[DFT-PBEsol] Rb3La3S3Te2Se [Cm, No. 8], on the lattice of K3La3S3Te2Se: calculated band-gap energy = 1.80 eV